DFT results

Crystal & Space group & Case & Functional & Result \\
\hline
GaAl2N3 & P3m1 & - & PBEsol & min. optical phonon freq. at Γ (imag. as negative) 145.2 cm⁻¹; mean κ_lat (T = 300 K) 130.1 W m⁻¹ K⁻¹; phonon thermal conductivity perpendicular to the c-axis at 300 K 156.8 W m⁻¹ K⁻¹; κ_L,c(300 K) 76.77 W m⁻¹ K⁻¹; average lattice thermal conductivity of the isotopically pure crystal at 300 K 137.3 W m⁻¹ K⁻¹ \\
α-tin selenide & - & +1.6% uniaxial deformation along [100] & LDA & min. optical phonon freq. at Γ (imag. as negative) 27.11 cm⁻¹ \\
tricalcium tungstate & P21/c & -1.2% isotropic strain within the (100) plane & HSE06 & min. optical phonon freq. at Γ (imag. as negative) 77.25 cm⁻¹ \\
sodium yttrium oxide & P63/mmc & +2% uniaxial deformation along [11-20] & LDA & min. optical phonon freq. at Γ (imag. as negative) 35.44 cm⁻¹; relative permittivity ε_r (electronic contribution, averaged over directions) 3.639; polarization-averaged long-wavelength refractive index 1.907 \\